Q: What does r2SCAN with HSE06 band edges give for interstitial Si in rutile MgF2 (space group P42/mnm) (in the growth that favours it most, with chemical potentials relative to the elements of 0 eV for Si) (remark: a lower state may be missing; an unsure finite-size correction; the guest may have taken a host atom's site; not checked against measurements)?
A: The formation energy with Fermi level at valence band top (charge +2) is -5.45 eV and the formation energy with Fermi level in mid gap is 4.02 eV.